First-principles data

Crystal & Space group & Case & Theory & Remark & Result \\
\hline
ScTiO (scandium titanium oxide) & P4/nmm, #129 & Sn-on-Ti substitution ($\mathrm{Sn_{Ti}}$), substitution level 1/8 & HSE06 & - & DOS within ~0.4 eV of E$_F$ 0.402 states/eV per atom \\
Pd$_3$Se$_2$ (palladium selenide) & R32, #155 & - & PBEsol & - & DOS within ~0.4 eV of E$_F$ 0.361 states/eV per atom \\
NiAs-type PtSn & P63/mmc & - & LDA & - & DOS within ~0.4 eV of E$_F$ 0.362 states/eV per atom \\
Ti2GaN & P63/mmc & W substituting for Ga, 1 in 8 & optPBE-vdW & - & DOS within ~0.4 eV of E$_F$ 0.484 states/eV per atom \\
Cu$_2$GeTe$_3$ & Cc, #9 & neutral H in an interstitial position ($\mathrm{H_{i}}$), 36-atom host supercell & HISS & - & DOS within ~0.4 eV of E$_F$ 0.185 states/eV per atom \\
Au4Sn2Sb & P21/m & Ag substituting for Au (7-fold site), 1 in 16 & optB88-vdW & - & DOS within ~0.4 eV of E$_F$ 0.422 states/eV per atom \\
ZrTi2TaN4 & P2/m & V substituting for Ta, 1 in 4 & r2SCAN+D3(BJ) & - & DOS within ~0.4 eV of E$_F$ 0.390 states/eV per atom; spin polarization near the Fermi level 0.74 %; maximum atom-resolved spin moment 1.735 μ_B \\
Sn$_2$Ge$_4$Te$_7$ & R-3m, #166 & - & r2SCAN+rVV10 & - & DOS within ~0.4 eV of E$_F$ 0.404 states/eV per atom \\
ordered InP$_{0.6}$As$_{0.4}$ & C2/m, #12 & Se-on-P substitution ($\mathrm{Se_{P}}$) (site 2 of 2), substitution level 1/9 & r2SCAN & - & DOS within ~0.4 eV of E$_F$ 0.416 states/eV per atom \\
Fe6Co3PtNi2 & P4/mmm & - & r2SCAN & - & DOS within ~0.4 eV of E$_F$ 0.663 states/eV per atom; spin polarization near the Fermi level -58.13 %; maximum atom-resolved spin moment 3.044 μ_B \\
Nb$_2$VCN$_2$ & Pm, #6 & O-on-C substitution ($\mathrm{O_{C}}$) (site 1 of 2), substitution level 1/4 & r2SCAN & - & DOS within ~0.4 eV of E$_F$ 0.363 states/eV per atom \\
Mo$_3$VS$_4$Te$_4$ & Pm, #6 & - & r2SCAN+D3(BJ)-ATM & - & DOS within ~0.4 eV of E$_F$ 0.329 states/eV per atom \\
Ti$_4$GaC$_2$ (titanium gallium carbide) & Cmcm, #63 & neutral antisite Ga on the Ti sublattice ($\mathrm{Ga_{Ti}}$) (14-fold site), 42-atom host supercell & HSE06 & - & DOS within ~0.4 eV of E$_F$ 0.374 states/eV per atom \\
La$_2$IrNi$_4$Sb$_3$ (lanthanum iridium nickel antimonide) & P-4m2, #115 & neutral missing Ni atom ($\mathrm{v_{Ni}}$) (site 1 of 3), 30-atom host supercell & HISS & - & DOS within ~0.4 eV of E$_F$ 0.575 states/eV per atom \\
LaIBr & P2$_1$/m, #11 & - & r2SCAN+D3(BJ)-ATM & - & DOS within ~0.4 eV of E$_F$ 0.655 states/eV per atom \\
ordered Zr$_{0.4}$Ti$_{0.6}$C & Immm, #71 & Ta-on-Ti substitution ($\mathrm{Ta_{Ti}}$) (site 2 of 2), substitution level 1/15 & BEEF-vdW & - & DOS within ~0.4 eV of E$_F$ 0.178 states/eV per atom \\
ScHfP$_2$ (scandium hafnium phosphide) & I4$_1$/amd, #141 & Mo-on-Hf substitution ($\mathrm{Mo_{Hf}}$), substitution level 1/8 & MS-PBEl & - & DOS within ~0.4 eV of E$_F$ 0.309 states/eV per atom \\
Al6N4PSb & Cm & neutral N vacancy (site 3 of 4), 24-atom cell & PBEsol & doubtful: it relaxed to a cell whose proportions differ from the given one's by over 8% & DOS within ~0.4 eV of E$_F$ 0.165 states/eV per atom \\
Ca$_2$MgZn$_4$Ge$_3$ (calcium magnesium zinc germanide) & P-4m2, #115 & Ag-on-Mg substitution ($\mathrm{Ag_{Mg}}$), substitution level 1/4 & BEEF-vdW & - & DOS within ~0.4 eV of E$_F$ 0.220 states/eV per atom \\
intermetallic YPt$_2$Zn & P4/mmm, #123 & neutral antisite Pt on the Y sublattice ($\mathrm{Pt_{Y}}$), 32-atom host supercell & HSE06 & - & DOS within ~0.4 eV of E$_F$ 0.234 states/eV per atom \\
WC-type RuB & - & N-on-B substitution ($\mathrm{N_{B}}$), 5.56% N substitution & BEEF-vdW & - & DOS within ~0.4 eV of E$_F$ 0.330 states/eV per atom \\
ordered Zr$_5$Mo$_{0.5}$W$_{0.5}$ & P-1, #2 & - & PBEsol & - & DOS within ~0.4 eV of E$_F$ 1.323 states/eV per atom; Hill shear modulus 39.32 GPa; E$_{Hill}$ 104.8 GPa; maximum zone-centre vibrational frequency of the computational cell 197.8 1/cm; mixing energy relative to Zr$_5$Mo and Zr$_5$W in the C2/m structure 0.119 meV/atom; Poisson's ratio (Hill) 0.332 \\
ordered NbTe$_{0.75}$Se$_{0.25}$S & Pm, #6 & - & HSE06+D3(BJ) & - & DOS within ~0.4 eV of E$_F$ 0.586 states/eV per atom \\
intermetallic Mo$_2$IrPt$_5$ & Amm2, #38 & - & revTPSS & - & DOS within ~0.4 eV of E$_F$ 0.905 states/eV per atom \\
intermetallic VFeIrRh & I-4m2, #119 & Mo-on-Fe substitution ($\mathrm{Mo_{Fe}}$), substitution level 1/8 & PBEsol & doubtful & DOS within ~0.4 eV of E$_F$ 0.916 states/eV per atom; spin polarization near the Fermi level -2.87 %; total spin moment per cell 1.547 μ_B; maximum atom-resolved spin moment 2.375 μ_B \\
CaCo$_2$BP & I4mm, #107 & - & AM05 & - & DOS within ~0.4 eV of E$_F$ 0.451 states/eV per atom \\
YbMgSi (ytterbium magnesium silicide) & Pnma, #62 & Cd-on-Mg substitution ($\mathrm{Cd_{Mg}}$), substitution level 1/8 & HSE03 & - & DOS within ~0.4 eV of E$_F$ 0.173 states/eV per atom \\
W$_4$C$_3$ (tungsten carbide) & I4/mmm, #139 & Si-on-C substitution ($\mathrm{Si_{C}}$) (site 2 of 2), substitution level 1/15 & r2SCAN & - & DOS within ~0.4 eV of E$_F$ 0.402 states/eV per atom \\
intermetallic RuIn$_2$ & P4/mmm, #123 & - & HSE06 & - & DOS within ~0.4 eV of E$_F$ 0.347 states/eV per atom \\
W2Rh3Zn & P4/mmm & - & r2SCAN & - & DOS within ~0.4 eV of E$_F$ 0.535 states/eV per atom \\
MgCd2Sn2Se5 & Cm & - & rMS-RPBEl & - & DOS within ~0.4 eV of E$_F$ 0.058 states/eV per atom \\
NbVN$_2$ (niobium vanadium nitride) & P-6m2, #187 & B-on-N substitution ($\mathrm{B_{N}}$) (next to 6 V), substitution level 1/24 & HSE06 & - & DOS within ~0.4 eV of E$_F$ 0.245 states/eV per atom \\